DFT results

| compound | system | functional | remark | Hirshfeld partial charge on cobalt [e] | cyclopentadienyl Hirshfeld charge q(Cp) [e] | carbonyl ligand Hirshfeld charge q(CO) [e] | net Hirshfeld charge on the acetonitrile (MeCN) ligand [e] |
|---|---|---|---|---|---|---|---|
| gaseous CoCp(CO)(NCMe) | name: (acetonitrile)(carbonyl)(cyclopentadienyl)cobalt | ωB97X-D3(BJ) | a ground state's spin is unsure | -0.01 | -0.08 | -0.09 | 0.18 |